Calculated properties

[HSE06 on r²SCAN geometries] a-InGaZnO (In:Ga:Zn = 1:2:1), O atom (bonded to 1 In, 1 Ga and 1 Zn; 3.63 Å from the defect) at an O vacancy with one H 3.9 Å away (charge -1; as H on metal; the missing O was bonded to 1 In and 2 Ga; the metals nearest to the vacant site are In at 1.4 Å, Ga at 1.7 Å, Zn at 2.2 Å, Ga at 2.8 Å and Zn at 3.6 Å) (remark: such values missed their lab check; a learned potential made the glass; metals trap two of the electrons, and in HSE06 such forms are almost never as stable as charge +1): quadrupole coupling C_Q of ¹⁷O = 5.35 MHz
[DFT-r2SCAN] amorphous Ga-Zn oxide (Ga:Zn = 1:2), O atom (bonded to 2 Ga and 1 Zn; 2.84 Å from the defect) at an O vacancy holding one H (charge +1; as H on metal; the missing O was bonded to 2 Ga and 1 Zn; nearest metals Ga at 2.1 Å, Zn at 2.3 Å, Ga at 2.4 Å, Ga at 3.0 Å and Zn at 3.2 Å) (remark: such values missed their lab check; a learned potential made the glass; includes a lasting rearrangement of the glass): quadrupole coupling C_Q of ¹⁷O = 4.20 MHz, field-gradient asymmetry η = 0.30
[HSE06 on r²SCAN geometries] amorphous Ga-Zn oxide (Ga:Zn = 1:5), O atom (bonded to 4 Zn; 2.72 Å from the defect) at interstitial H (charge -1; as a hydroxyl; nearest metals Zn at 2.3 Å, Zn at 2.3 Å, Zn at 2.4 Å, Zn at 2.6 Å and Zn at 2.9 Å) (remark: such values missed their lab check; a learned potential made the glass; it may ionize in a larger cell; metals trap two of the electrons, and in HSE06 such forms are almost never as stable as charge +1; includes a lasting rearrangement of the glass; the sign means little, as η is near 1): quadrupole coupling C_Q of ¹⁷O = 1.93 MHz
[HSE06 on r²SCAN geometries] amorphous InGaZnO4 quenched at 3 K/ps, O atom (bonded to 2 In and 2 Ga; 3.37 Å from the defect) at an O vacancy holding two H (charge 0; as two H on metals; the missing O was bonded to 2 In and 2 Zn; nearest metals In at 2.0 Å, Zn at 2.0 Å, Zn at 2.2 Å, In at 2.7 Å and Ga at 3.3 Å) (remark: such values missed their lab check; a learned potential made the glass): quadrupole coupling C_Q of ¹⁷O = -2.00 MHz